- hexagonal FeCoSi in No. 194: PET-OMat-S (machine-learned potential) volume 11 Å³ per atom
- monoclinic In2Al3Ga3P6Sb2 in No. 8: SevenNet-0 (machine-learned potential) formation energy -0.3 eV per atom